Computed values

1. hexagonal germania: GLLB-SC (remark: doubtful) direction-averaged hole mass m_h (harmonic mean) 4.671 mₑ